{"compound": "W on Ga's site near the interface of amorphous Al2O3 on β-Ga2O3(-201)", "system": "0.3 Å into β-Ga2O3 from interface 1", "method": "HSE", "remark": "one site in one model", "charge transition level (CTL) +3/+2 with the β-Ga2O3 VBM set to zero [eV]": 2.71, "charge transition level (CTL) +2/+1 with the β-Ga2O3 VBM set to zero [eV]": 3.60}